{"formula": "Zr2Fe3Ni", "sg": "Pmma", "case": "(111) surface", "xc": "r2SCAN meta-GGA", "work function φ [eV]": 3.78}
{"formula": "Sc3Ni7B2", "sg": "Cmmm, no. 65", "case": "(1 5 1) facet, no spin", "xc": "r2SCAN meta-GGA", "work function φ [eV]": 4.25}
{"formula": "HfTiN2", "sg": "P63/mmc", "case": "(10-12) surface", "xc": "r2SCAN meta-GGA", "work function φ [eV]": 3.86}
{"formula": "Hf2TiNbC4", "sg": "P2/m, no. 10", "case": "(1 1 1) facet", "xc": "r2SCAN meta-GGA", "work function φ [eV]": 3.76}
{"formula": "Co3Ir", "sg": "P63/mmc, no. 194", "case": "(0001) facet", "xc": "r2SCAN meta-GGA", "work function φ [eV]": 5.06}
{"formula": "CoNi2", "sg": "R-3m, no. 166", "case": "(10-14) facet", "xc": "r2SCAN meta-GGA", "work function φ [eV]": 4.91}
{"formula": "Ni3Ru2Al6", "sg": "P-3m1", "case": "(01-13) surface, no spin", "xc": "r2SCAN meta-GGA", "work function φ [eV]": 4.65}
{"formula": "V2WC3", "sg": "Immm", "case": "(001) surface", "xc": "r2SCAN meta-GGA", "work function φ [eV]": 4.24}
{"formula": "Pt8Sn", "sg": "P-31m, no. 162", "case": "(10-10) facet", "xc": "r2SCAN meta-GGA", "work function φ [eV]": 5.19}
{"formula": "Y3Ge8", "sg": "Immm, no. 71", "case": "(0 1 7) facet", "xc": "r2SCAN meta-GGA", "work function φ [eV]": 3.92}
{"formula": "WB3", "sg": "P-6m2, no. 187", "case": "(11-20) facet", "xc": "r2SCAN meta-GGA", "work function φ [eV]": 4.50}
{"formula": "VNiPt2", "sg": "Pmmn, no. 59", "case": "(1 0 0) facet, no spin", "xc": "r2SCAN meta-GGA", "work function φ [eV]": 5.15}